Relaxed structures from a DFT study of Fe on Si's site at the Si core of the Lomer edge dislocation in SiC (F-43m)

They can include metastable forms and reference structures, such as a clean host or a free molecule. Learned potentials proposed many of the starting structures, and made any amorphous part.

The defect in the dipole's cell (C280FeSi279, charge +2, net moment 3.9 μB), relaxed in r2SCAN:
560
Lattice="15.3561 -15.482 -1.5404 15.3562 15.482 1.5401 0 0 12.3218" pbc="T T T"
Si 15.306 -13.825 0.001
C 13.913 -12.653 0
C 16.966 -12.729 0
Si 15.749 -9.401 -0.001
Si 18.837 -9.45 0.001
Si 12.738 -9.32 0
Si 9.728 -9.207 0
C 20.437 -8.361 -0.003
C 14.278 -8.266 -0.001
C 17.319 -8.314 -0.005
C 8.188 -8.192 0.001
C 11.27 -8.205 0
Si 6.646 -5.161 0.001
Si 9.725 -5.159 0
Si 12.735 -5.071 -0.001
Si 15.734 -4.992 -0.001
Si 18.823 -4.951 -0.001
Si 21.967 -4.882 0
Si 25.119 -4.882 0
C 8.185 -4.171 0
C 5.174 -4.058 0.002
C 11.196 -4.053 -0.001
C 14.166 -3.905 -0.001
C 17.217 -3.861 -0.001
C 20.34 -3.793 0
C 26.744 -3.794 0.001
C 23.542 -3.695 0
Si 7.039 -1.031 -0.032
Si 9.345 -1.024 -0.007
Si 4.126 -0.706 0.001
Si 12.201 -0.672 -0.001
Si 1.099 -0.596 0.003
Si 15.251 -0.582 0
Si 18.356 -0.517 0
Si 28.721 -0.521 0.001
Si 21.55 -0.368 0
Si 25.534 -0.368 0.001
C 15.062 -14.908 1.541
Si 14.071 -11.565 1.541
Si 17.12 -11.634 1.541
C 18.76 -10.565 1.54
C 15.663 -10.492 1.54
C 12.676 -10.374 1.541
Si 8.186 -7.181 1.541
Si 11.271 -7.185 1.541
Si 14.288 -7.198 1.54
Si 17.329 -7.198 1.539
Si 20.438 -7.207 1.54
Si 23.545 -7.209 1.541
C 6.64 -6.172 1.542
C 9.733 -6.171 1.541
C 12.778 -6.116 1.54
C 15.79 -6.086 1.538
C 18.869 -6.079 1.539
C 21.989 -6.039 1.54
Si 8.186 -3.161 1.531
Si 5.243 -3.013 1.537
Si 11.123 -3.01 1.537
Si 14.042 -2.822 1.539
Si 17.098 -2.761 1.54
Si 20.257 -2.669 1.54
Si 26.826 -2.67 1.541
Si 23.543 -2.54 1.54
C 6.762 -2.024 1.532
C 9.601 -2.035 1.533
C 3.913 -1.767 1.546
C 12.447 -1.754 1.539
C 15.467 -1.669 1.54
C 18.561 -1.612 1.54
C 28.521 -1.615 1.541
C 21.771 -1.481 1.54
C 25.312 -1.482 1.541
Si 10.153 1.437 1.54
Si 6.251 1.469 1.543
Si 3.035 1.589 1.542
Si 13.332 1.6 1.54
Si 16.419 1.662 1.54
Si 19.44 1.756 1.54
Si 27.646 1.755 1.541
Si 22.256 2.081 1.54
Si 24.833 2.082 1.541
C 8.19 2.412 1.536
C 4.78 2.652 1.545
C 11.602 2.658 1.54
C 14.768 2.758 1.541
C 17.82 2.829 1.541
C 20.705 3.047 1.54
C 26.384 3.047 1.54
C 23.544 3.321 1.54
Si 6.63 5.944 1.54
Si 9.763 5.953 1.544
Si 12.908 6.042 1.542
Si 15.985 6.086 1.541
Si 18.994 6.163 1.541
Si 22.002 6.275 1.541
C 8.191 7.108 1.54
C 11.304 7.132 1.543
C 14.42 7.178 1.542
C 17.457 7.218 1.542
C 20.462 7.277 1.541
Si 18.991 10.408 1.542
Si 12.906 10.53 1.542
Si 15.992 10.487 1.542
C 14.51 11.618 1.542
C 17.559 11.57 1.543
Si 15.309 -13.823 3.081
C 13.913 -12.654 3.081
C 16.967 -12.727 3.081
Si 15.746 -9.399 3.081
Si 18.828 -9.442 3.081
Si 12.736 -9.319 3.081
Si 9.728 -9.207 3.081
C 20.433 -8.357 3.08
C 14.276 -8.265 3.08
C 17.314 -8.308 3.08
C 8.188 -8.191 3.081
C 11.269 -8.204 3.081
Si 6.647 -5.156 3.079
Si 9.723 -5.152 3.078
Si 12.734 -5.07 3.079
Si 15.735 -4.993 3.08
Si 18.823 -4.952 3.08
Si 21.967 -4.882 3.08
Si 25.119 -4.882 3.081
C 8.182 -4.16 3.076
C 11.196 -4.051 3.078
C 5.178 -4.05 3.08
C 14.167 -3.906 3.08
C 17.217 -3.862 3.08
C 20.34 -3.793 3.08
C 26.745 -3.793 3.081
C 23.542 -3.695 3.081
Si 7.043 -1.028 3.08
Si 9.341 -1.032 3.08
Si 4.168 -0.679 3.08
Si 12.201 -0.675 3.08
Si 1.116 -0.588 3.082
Si 15.251 -0.582 3.08
Si 18.356 -0.517 3.08
Si 28.727 -0.519 3.081
Si 21.55 -0.368 3.08
Si 25.536 -0.368 3.081
C 5.897 0.382 3.074
C 10.483 0.381 3.08
C 2.795 0.513 3.082
C 13.581 0.517 3.08
C 16.668 0.576 3.08
C 19.763 0.672 3.08
C 27.323 0.672 3.081
C 22.728 1.067 3.08
C 24.36 1.067 3.081
Si 8.191 3.584 3.081
Si 4.908 3.767 3.087
Si 11.472 3.764 3.081
Si 14.61 3.851 3.081
Si 17.658 3.917 3.081
Si 20.61 4.098 3.08
Si 26.478 4.098 3.081
Si 23.544 4.286 3.081
C 6.598 4.781 3.08
C 9.781 4.782 3.08
C 12.974 4.921 3.081
C 16.07 4.992 3.081
C 19.057 5.107 3.081
C 22.014 5.271 3.081
C 25.074 5.27 3.081
Si 11.297 8.279 3.082
Si 14.405 8.288 3.082
Si 17.443 8.286 3.082
Si 20.458 8.297 3.082
C 9.742 9.444 3.081
C 12.863 9.406 3.082
C 15.942 9.398 3.083
C 18.953 9.365 3.083
Si 14.625 12.717 3.082
Si 17.674 12.65 3.084
C 16.255 13.806 3.083
C 15.062 -14.908 4.621
Si 14.071 -11.566 4.621
Si 17.12 -11.634 4.621
C 18.76 -10.565 4.621
C 15.663 -10.492 4.621
C 12.676 -10.374 4.621
Si 8.186 -7.179 4.621
Si 11.269 -7.182 4.621
Si 14.287 -7.197 4.621
Si 17.329 -7.198 4.622
Si 20.438 -7.207 4.621
Si 23.545 -7.208 4.621
C 6.641 -6.168 4.621
C 9.73 -6.165 4.621
C 12.777 -6.114 4.621
C 15.79 -6.085 4.622
C 18.869 -6.079 4.621
C 21.989 -6.039 4.621
Si 8.186 -3.164 4.621
Si 5.249 -3.01 4.621
Si 11.125 -3.012 4.62
Si 14.043 -2.822 4.62
Si 17.098 -2.761 4.62
Si 20.257 -2.669 4.62
Si 26.828 -2.67 4.621
Si 23.543 -2.54 4.621
C 6.768 -2.036 4.621
C 9.605 -2.041 4.62
C 3.927 -1.756 4.622
C 12.448 -1.755 4.62
C 15.467 -1.669 4.62
C 18.561 -1.612 4.62
C 28.524 -1.614 4.621
C 21.772 -1.481 4.62
C 25.314 -1.482 4.621
Si 10.147 1.438 4.62
Si 6.243 1.453 4.621
Si 3.044 1.597 4.621
Si 13.33 1.6 4.62
Si 16.418 1.662 4.62
Si 19.44 1.756 4.62
Si 27.647 1.756 4.621
Si 22.256 2.081 4.62
Si 24.833 2.081 4.621
C 8.185 2.411 4.621
C 4.78 2.655 4.621
C 11.599 2.657 4.621
C 14.767 2.757 4.621
C 17.819 2.829 4.621
C 20.705 3.046 4.621
C 26.384 3.047 4.621
C 23.544 3.321 4.621
Si 6.624 5.948 4.621
Si 9.755 5.946 4.621
Si 12.904 6.04 4.621
Si 15.984 6.086 4.621
Si 18.994 6.163 4.621
Si 22.002 6.275 4.621
C 8.188 7.108 4.621
C 11.3 7.127 4.621
C 14.418 7.176 4.622
C 17.457 7.218 4.622
C 20.462 7.277 4.622
Si 18.994 10.412 4.621
Si 12.907 10.531 4.622
Si 15.994 10.49 4.622
C 14.512 11.619 4.622
C 17.562 11.573 4.624
Si 15.306 -13.825 6.161
C 13.913 -12.654 6.161
C 16.966 -12.729 6.161
Si 15.748 -9.401 6.161
Si 18.837 -9.45 6.16
Si 12.737 -9.319 6.16
Si 9.728 -9.207 6.161
C 20.437 -8.361 6.164
C 14.278 -8.266 6.161
C 17.319 -8.314 6.165
C 8.188 -8.191 6.16
C 11.269 -8.204 6.16
Si 6.647 -5.156 6.163
Si 9.723 -5.152 6.164
Si 12.734 -5.07 6.162
Si 15.734 -4.992 6.161
Si 18.823 -4.951 6.161
Si 21.967 -4.882 6.161
Si 25.12 -4.882 6.161
C 8.182 -4.16 6.166
C 5.178 -4.05 6.163
C 11.196 -4.051 6.163
C 14.166 -3.905 6.161
C 17.217 -3.861 6.161
C 20.34 -3.793 6.161
C 26.745 -3.793 6.161
C 23.543 -3.695 6.161
Si 7.043 -1.028 6.162
Si 9.341 -1.032 6.161
Si 4.168 -0.679 6.163
Si 12.201 -0.675 6.16
Si 1.116 -0.588 6.161
Si 15.251 -0.582 6.16
Si 18.356 -0.517 6.16
Si 28.727 -0.52 6.161
Si 21.55 -0.368 6.161
Si 25.536 -0.368 6.161
C 5.897 0.382 6.169
C 10.483 0.381 6.161
C 2.795 0.513 6.161
C 13.58 0.517 6.161
C 16.668 0.576 6.161
C 19.763 0.672 6.161
C 27.323 0.671 6.161
C 22.728 1.067 6.161
C 24.36 1.066 6.161
Si 8.191 3.584 6.16
Si 4.908 3.767 6.155
Si 11.472 3.764 6.161
Si 14.61 3.851 6.161
Si 17.658 3.917 6.161
Si 20.61 4.097 6.161
Si 26.478 4.098 6.161
Si 23.544 4.285 6.161
C 6.598 4.781 6.162
C 9.781 4.782 6.161
C 12.974 4.921 6.161
C 16.07 4.992 6.161
C 19.057 5.107 6.161
C 22.014 5.27 6.161
C 25.074 5.27 6.161
Si 11.297 8.279 6.16
Si 14.405 8.288 6.161
Si 17.444 8.287 6.161
Si 20.459 8.298 6.161
C 9.742 9.444 6.161
C 12.864 9.406 6.161
C 15.943 9.398 6.161
C 18.956 9.368 6.162
Si 14.629 12.72 6.162
Si 17.684 12.658 6.162
C 16.263 13.81 6.162
C 15.053 -14.911 7.701
Si 14.072 -11.566 7.701
Si 17.121 -11.642 7.703
C 18.771 -10.584 7.713
C 15.667 -10.494 7.702
C 12.677 -10.374 7.701
Si 8.186 -7.181 7.701
Si 11.272 -7.185 7.701
Si 14.289 -7.198 7.701
Si 17.33 -7.197 7.702
Si 20.439 -7.206 7.702
Si 23.546 -7.209 7.701
C 6.641 -6.172 7.701
C 9.733 -6.171 7.7
C 12.779 -6.116 7.701
C 15.791 -6.085 7.701
C 18.87 -6.079 7.701
C 21.99 -6.039 7.701
Si 8.186 -3.161 7.711
Si 5.243 -3.013 7.706
Si 11.123 -3.01 7.703
Si 14.042 -2.821 7.701
Si 17.098 -2.761 7.701
Si 20.257 -2.669 7.701
Si 26.826 -2.671 7.701
Si 23.543 -2.541 7.701
C 6.762 -2.025 7.71
C 9.601 -2.035 7.707
C 3.913 -1.767 7.697
C 12.447 -1.753 7.702
C 15.467 -1.668 7.701
C 18.561 -1.612 7.701
C 28.521 -1.615 7.701
C 21.772 -1.481 7.701
C 25.312 -1.482 7.701
Si 10.152 1.437 7.701
Si 6.251 1.469 7.7
Si 3.035 1.589 7.701
Si 13.332 1.6 7.701
Si 16.419 1.662 7.701
Si 19.44 1.755 7.701
Si 27.646 1.755 7.702
Si 22.256 2.081 7.701
Si 24.833 2.081 7.702
C 8.19 2.412 7.706
C 4.78 2.652 7.697
C 11.602 2.658 7.701
C 14.768 2.757 7.701
C 17.82 2.829 7.701
C 20.705 3.046 7.701
C 26.384 3.047 7.701
C 23.544 3.321 7.701
Si 6.63 5.944 7.702
Si 9.763 5.952 7.698
Si 12.908 6.042 7.7
Si 15.986 6.086 7.701
Si 18.995 6.163 7.701
Si 22.002 6.275 7.701
C 8.191 7.108 7.702
C 11.304 7.131 7.699
C 14.421 7.177 7.701
C 17.458 7.218 7.701
C 20.463 7.277 7.701
Si 18.994 10.412 7.702
Si 12.907 10.531 7.701
Si 15.994 10.489 7.7
C 14.512 11.619 7.701
C 17.562 11.573 7.699
Si 15.297 -13.83 9.242
C 13.91 -12.653 9.242
C 16.957 -12.734 9.242
Si 15.75 -9.401 9.241
Si 18.837 -9.449 9.241
Si 12.738 -9.32 9.241
Si 9.729 -9.207 9.241
C 20.437 -8.361 9.241
C 14.279 -8.267 9.241
C 17.32 -8.314 9.241
C 8.188 -8.192 9.241
C 11.271 -8.205 9.241
Si 6.646 -5.161 9.241
Si 9.725 -5.159 9.241
Si 12.735 -5.071 9.241
Si 15.734 -4.992 9.241
Si 18.823 -4.951 9.241
Si 21.967 -4.882 9.241
Si 25.119 -4.882 9.241
C 8.185 -4.172 9.241
C 5.174 -4.058 9.241
C 11.196 -4.053 9.242
C 14.166 -3.905 9.241
C 17.217 -3.861 9.241
C 20.34 -3.793 9.241
C 26.744 -3.794 9.242
C 23.542 -3.695 9.241
Si 9.345 -1.023 9.247
Si 4.126 -0.706 9.242
Si 12.201 -0.672 9.242
Si 1.099 -0.596 9.24
Si 15.251 -0.582 9.241
Si 18.356 -0.517 9.241
Si 28.721 -0.522 9.241
Si 21.55 -0.368 9.241
Si 25.534 -0.368 9.242
C 5.816 0.351 9.237
C 10.484 0.389 9.246
C 2.769 0.501 9.239
C 13.582 0.518 9.242
C 16.669 0.576 9.241
C 19.764 0.672 9.241
C 27.32 0.671 9.242
C 22.727 1.067 9.241
C 24.359 1.067 9.242
Si 8.231 3.586 9.248
Si 4.937 3.749 9.223
Si 11.484 3.768 9.241
Si 14.615 3.852 9.241
Si 17.66 3.917 9.241
Si 20.611 4.098 9.241
Si 26.478 4.098 9.241
Si 23.544 4.286 9.241
C 6.613 4.769 9.248
C 9.8 4.797 9.234
C 12.982 4.925 9.24
C 16.073 4.993 9.241
C 19.058 5.108 9.242
C 22.015 5.271 9.241
C 25.075 5.27 9.241
Si 11.298 8.279 9.241
Si 14.406 8.288 9.241
Si 17.443 8.286 9.241
Si 20.458 8.297 9.241
C 9.743 9.444 9.242
C 12.864 9.406 9.241
C 15.942 9.398 9.241
C 18.953 9.365 9.241
Si 14.625 12.717 9.241
Si 17.674 12.65 9.239
C 16.255 13.805 9.24
Si 7.038 -1.03 9.274
C 15.053 -14.911 10.783
Si 14.072 -11.567 10.782
Si 17.121 -11.642 10.781
C 18.771 -10.584 10.77
C 15.667 -10.494 10.781
C 12.677 -10.375 10.781
Si 8.186 -7.181 10.782
Si 11.272 -7.186 10.782
Si 14.289 -7.198 10.781
Si 17.33 -7.197 10.78
Si 20.439 -7.206 10.781
Si 23.546 -7.209 10.782
C 6.64 -6.173 10.782
C 9.734 -6.172 10.782
C 12.779 -6.117 10.781
C 15.791 -6.085 10.781
C 18.87 -6.079 10.781
C 21.989 -6.039 10.781
Si 8.187 -3.177 10.782
Si 5.237 -3.026 10.782
Si 11.123 -3.012 10.781
Si 14.041 -2.821 10.781
Si 17.098 -2.76 10.781
Si 20.257 -2.669 10.781
Si 26.825 -2.671 10.782
Si 23.543 -2.54 10.782
C 6.76 -2.058 10.782
C 9.598 -2.041 10.781
C 3.908 -1.775 10.782
C 12.445 -1.754 10.781
C 15.466 -1.668 10.781
C 18.561 -1.612 10.781
C 28.519 -1.616 10.782
C 21.771 -1.481 10.781
C 25.311 -1.482 10.782
Fe 6.342 1.441 10.782
Si 10.162 1.471 10.782
Si 3.007 1.559 10.782
Si 13.338 1.605 10.781
Si 16.422 1.662 10.781
Si 19.441 1.756 10.781
Si 27.643 1.754 10.782
Si 22.256 2.081 10.781
Si 24.832 2.082 10.782
C 8.338 2.442 10.782
C 4.739 2.586 10.782
C 11.628 2.662 10.782
C 14.776 2.758 10.782
C 17.823 2.829 10.782
C 20.706 3.047 10.782
C 26.383 3.047 10.782
C 23.544 3.322 10.782
Si 6.631 5.944 10.782
Si 9.765 5.952 10.782
Si 12.909 6.042 10.782
Si 15.986 6.086 10.782
Si 18.995 6.163 10.781
Si 22.002 6.275 10.781
C 8.192 7.107 10.782
C 11.306 7.131 10.782
C 14.421 7.178 10.782
C 17.458 7.218 10.782
C 20.462 7.277 10.782
Si 18.991 10.407 10.781
Si 12.906 10.53 10.782
Si 15.992 10.487 10.781
C 14.51 11.618 10.782
C 17.559 11.57 10.78
C 5.817 0.351 12.327
C 10.483 0.389 12.317
C 2.77 0.501 12.326
C 13.582 0.518 12.321
C 16.669 0.577 12.322
C 19.763 0.672 12.322
C 27.32 0.671 12.322
C 22.727 1.067 12.321
C 24.359 1.067 12.322
Si 8.231 3.586 12.316
Si 4.937 3.749 12.341
Si 11.484 3.768 12.322
Si 14.615 3.852 12.322
Si 17.66 3.917 12.322
Si 20.611 4.098 12.322
Si 26.478 4.098 12.322
Si 23.544 4.286 12.322
C 6.613 4.769 12.316
C 9.8 4.797 12.329
C 12.982 4.925 12.323
C 16.073 4.993 12.323
C 19.058 5.108 12.322
C 22.015 5.271 12.322
C 25.075 5.27 12.322
Si 11.298 8.279 12.323
Si 14.405 8.288 12.323
Si 17.443 8.285 12.322
Si 20.457 8.296 12.322
C 9.743 9.444 12.322
C 12.863 9.406 12.323
C 15.942 9.398 12.323
C 18.952 9.365 12.323
Si 17.669 12.645 12.323
Si 14.622 12.715 12.323
C 16.252 13.803 12.323
